Calculated properties

Calculations on B on Si's site next to a vacancy of N in beta-Si3N4 (P63/m) (charge -1, spin 1/2, on the N site with 3 Si at a mean 1.73 Å, about Cs symmetry, nucleus: N with 3 Si at 1.71 to 1.78 Å, 1.78 Å from the atom with the most spin) with HSE06 (remark: this charge is never the stable one) yield a smallest-magnitude principal value of the ¹⁴N hyperfine tensor of 16.0 MHz, a principal component of A(¹⁴N) with the second-largest magnitude of 16.2 MHz, a ¹⁴N HFC tensor principal value of greatest magnitude of 19.2 MHz and a core contribution to A_iso(¹⁴N) of -0.61 MHz.
Calculations on a vacancy of N in wurtzite AlN (P63mc) (charge +2, spin 1/2, about C3v symmetry, nucleus: N with 4 Al at 1.82 to 1.93 Å, 3.17 Å from the atom with the most spin, mean of 3 alike) with HSE06 yield a smallest-magnitude principal value of the ¹⁴N hyperfine tensor of 1.56 MHz, a principal component of A(¹⁴N) with the second-largest magnitude of 1.57 MHz, a ¹⁴N HFC tensor principal value of greatest magnitude of 4.12 MHz and a core contribution to A_iso(¹⁴N) of -0.73 MHz.
With HSE06, we obtain for the N-N pair (N_i–N_i) in hexagonal GaN (charge +1, spin 1/2, about C1 symmetry, nucleus: N with 1 N at 1.40 Å and 3 Ga at 1.94 to 2.01 Å, 1.4 Å from the atom with the most spin) a smallest-magnitude principal value of the ¹⁴N hyperfine tensor of -3.05 MHz, a principal component of A(¹⁴N) with the second-largest magnitude of -3.33 MHz, a ¹⁴N HFC tensor principal value of greatest magnitude of 4.27 MHz and a core contribution to A_iso(¹⁴N) of -1.68 MHz.
Calculations on a Zn-for-Si substitution (Zn_Si) in sinoite (Si2N2O) (charge -1, spin 1/2, about C1 symmetry, nucleus: N with 2 Si at 1.73 Å and 1 Zn at 2.03 Å, with the most spin) with HSE06 yield a smallest-magnitude principal value of the ¹⁴N hyperfine tensor of -11.4 MHz, a principal component of A(¹⁴N) with the second-largest magnitude of -12.0 MHz, a ¹⁴N HFC tensor principal value of greatest magnitude of 99.4 MHz and a core contribution to A_iso(¹⁴N) of -36.6 MHz.